Simulation summary

compound, system, theory, remark, result
gas-phase reaction Ti(NHtBu)(NMe2)3 → Ti(NMe2)3 + NHtBu, -, a collision-limit estimate on PBE0-D3(BJ), not checked against measurements, log₁₀ of the upper-bound high-pressure-limit rate coefficient in s⁻¹ at 200 °C -17.8; log₁₀ of the upper-bound high-pressure-limit rate coefficient in s⁻¹ at 300 °C -11.1; log₁₀ of the upper-bound high-pressure-limit rate coefficient in s⁻¹ at 400 °C -6.5
gas-phase reaction Pt(CO)3(NMe3) → Pt(CO)2(NMe3) + CO, -, a collision-limit estimate on ωB97M-V//PBE0-D3(BJ), not checked against measurements; at the collision or kT/h limit, log₁₀ of the upper-bound high-pressure-limit rate coefficient in s⁻¹ at 300 °C 13.1; log₁₀ of the upper-bound high-pressure-limit rate coefficient in s⁻¹ at 400 °C 13.1
gas-phase reaction GaMe2Cl → GaMeCl + Me, -, a collision-limit estimate on ωB97M-V//PBE0-D3(BJ), not checked against measurements, log₁₀ of the upper-bound high-pressure-limit rate coefficient in s⁻¹ at 200 °C -16.3; log₁₀ of the upper-bound high-pressure-limit rate coefficient in s⁻¹ at 300 °C -10.2; log₁₀ of the upper-bound high-pressure-limit rate coefficient in s⁻¹ at 400 °C -6.0
gas-phase reaction Cu(hfac)(py) → Cu(hfac) + pyridine, "hfac: hexafluoroacetylacetonato, py: pyridine", a collision-limit estimate on PBE0-D3(BJ), not checked against measurements, log₁₀ of the upper-bound high-pressure-limit rate coefficient in s⁻¹ at 200 °C 1.4; log₁₀ of the upper-bound high-pressure-limit rate coefficient in s⁻¹ at 300 °C 4.5; log₁₀ of the upper-bound high-pressure-limit rate coefficient in s⁻¹ at 400 °C 6.6